r²SCAN+SOC predicts that Cd5S2Se3 (R3m, rhombohedral) has an enthalpy of formation of -0.78 eV per atom. DFT-HSE06 predicts that TiMo2 (Cmcm, orthorhombic) (remark: doubtful: it includes the strain energy of another functional's geometry) has an enthalpy of formation of -0.09 eV per atom.